{"formula": "amorphous InGaZnO4", "case": "O atom (bonded to 2 In and 2 Ga; 2.41 Å from the defect) at interstitial H (charge -1; as a hydroxyl; nearest metals Zn at 2.3 Å, Ga at 2.3 Å, In at 2.6 Å, Ga at 2.7 Å and Ga at 3.2 Å)", "xc": "r²SCAN", "remark": "not checked against measurements; a learned potential made the glass; it may ionize in a larger cell; metals trap two of the electrons, and in HSE06 such forms are almost never as stable as charge +1; includes a lasting rearrangement of the glass; without the cell's charged background, about 0.2 eV higher per unit of positive charge; with the core hole its sign may differ", "O 1s XPS binding energy shift (initial-state approximation) referenced to the mean of all O sites in the defect-free film [eV]": 0.01, "initial-state chemical shift of the O 1s XPS binding energy from the same atom's defect-free value [eV]": -0.32}